r2SCAN run on calcium manganese phosphide CaMn₄P₁₂ (Im3̄) finished: optical absorption per unit volume of a small spherical particle in water between 400 and 700 nm = 6.7 μm²/μm³, optical absorption per unit volume of a small spherical particle in water between 700 and 1350 nm = 5.0 μm²/μm³
r2SCAN+rVV10 run on Y2Ag3SnTe6 (C2/m) finished: mean net atomic charge of Ag from Bader analysis = 0.25 e, mean net atomic charge of Y from Bader analysis = 1.84 e, mean net atomic charge of Sn from Bader analysis = 0.77 e, mean net atomic charge of Te from Bader analysis = -0.87 e
r2SCAN run on CuGa₃ intermetallic (P4/mmm) finished: density of states at the Fermi energy = 0.29 per eV per atom
r2SCAN run on K2TlPuO6 (Fm-3m) finished: electron density-of-states effective mass = 2.0 m_0, CB effective density of states at 300 K = 6.9e+19 cm⁻³, energy distance to the next-lowest conduction band with the same spin orientation = 0.21 eV, valence-band hole effective mass = 1.6 m_0, hole DOS effective mass = 3.6 m_0, effective valence band density of states (300 K) = 1.7e+20 cm⁻³
r2SCAN run on Ti2Ni3Rh3 (Pmmm) finished: G = 114 GPa, Young's modulus = 293 GPa, ν = 0.28, crystallographic density Dx = 9.41 g/cm³, B = 223 GPa, universal anisotropy factor AU = 0.58
r2SCAN+U shifted to the HSE06 gap run on Mn3Cr2Ti(PO4)6 (P1) finished: calculated excess of the optical onset over the energy gap = 0.03 eV, direct-transition absorption onset at α = 10 × 10⁴ cm⁻¹ = 2.76 eV, direct absorption coefficient at 589 nm = 0.030 per μm, ideal solar cell efficiency for a 0.5 μm thick absorber with direct absorption only = 25.9 %
r2SCAN run on MoPt₆Ga intermetallic (P4/mmm) finished: mean net atomic charge of Mo from Bader analysis = 1.29 e, mean net atomic charge of Pt from Bader analysis = -0.37 e, mean net atomic charge of Ga from Bader analysis = 0.93 e
r2SCAN run on Sc2Cu3Ag (P4mm) finished: average Bader volume of Sc = 10.8 Å³, average Bader volume of Cu = 17.3 Å³, average Bader volume of Ag = 21.2 Å³
r2SCAN run on Mg₂InSn intermetallic (P4/mmm) finished: shortest Mg–In distance = 3.16 Å, shortest Mg–Sn distance = 3.16 Å
HSE06 run on C₅H₁₁NNiO₇S (P2₁) finished: calculated direct band gap = 4.95 eV
r2SCAN run on Nb₃Pd intermetallic (Cmmm) finished: density of states at the Fermi energy = 0.80 per eV per atom
r2SCAN+rVV10 run on barium strontium magnesium bromide BaSr₂MgBr₈ (P2/m) finished: energy above the ground-state hull = 92 meV per atom, E_coh = 3.84 eV/atom, crystallographic density Dx = 3.84 g/cm³